First-principles data

DFT-HSE06 predicts that a Hf atom (bonded to 6 O at 1.98 to 2.65 Å and 1 Al at 2.90 Å; 1.8 Å from the defect's centre; 0.3 Å into the amorphous HfO2 from the interface) at an O vacancy (charge 0; 0.5 Å into the amorphous Al2O3 from the interface) in a stack of a-HfO2 on a-Al2O3 (remark: one small model of the interface) has a ground-state intrinsic atomic orbital (IAO) charge on the hafnium atom of 1.41 e.

DFT-HSE06 predicts that a Hf atom (bonded to 6 O at 1.91 to 2.19 Å; 1.7 Å into the monoclinic HfO2 from the interface) in a stack of m-HfO2(001) on a-SiO2 (remark: one small model of the interface) has a ground-state intrinsic atomic orbital (IAO) charge on the hafnium atom of 1.50 e.

HSE06 on HSE06+D3(BJ) geometries predicts that a Hf atom (bonded to 6 O at 1.96 to 2.34 Å; 2.2 Å into the amorphous HfO2 from the interface) in a stack of a-HfO2 on monolayer MoS2 (remark: one small model of the interface) has a ground-state intrinsic atomic orbital (IAO) charge on the hafnium atom of 1.56 e.

HSE06 on HSE06+D3(BJ) geometries predicts that a Hf atom (bonded to 6 O at 1.96 to 2.34 Å; 2.2 Å into the amorphous HfO2 from the interface) in a stack of a-HfO2 on monolayer WS2 (remark: one small model of the interface) has a ground-state intrinsic atomic orbital (IAO) charge on the hafnium atom of 1.56 e.

DFT-HSE06 gives a Hf atom (bonded to 6 O at 2.00 to 2.13 Å; 3.8 Å into the amorphous Hf0.5Zr0.5O2 from the SiO2/Hf0.5Zr0.5O2 interface nearest the channel's lower face) in a stack of Hf0.5Zr0.5O2/SiO2 gate stack on Si(001) (remark: one small model of the interface) a ground-state intrinsic atomic orbital (IAO) charge on the hafnium atom of 1.50 e.